Calculations on RbK₂NbO₄ (I-42m) with HSE06 hybrid DFT yield a computed minimum direct energy gap of 5.163 eV.

With HSE06 hybrid DFT, we obtain for ZrGeO₄ (I4₁/amd) (biaxially strained by +1% in the (001) plane, cell otherwise fixed) a computed Eg of 6.20 eV.

With MACE-MPA-0 (machine-learned potential), we obtain for Ga3BP3Sb (Amm2) (remark: without LO-TO splitting) a maximum zone-center phonon frequency (no LO-TO splitting) of 431 cm^-1.

Calculations on Al4N3P (Cm) (+0.75% shear strain between [010] and [100]) with revTPSS yield a computed Eg of 0.32 eV.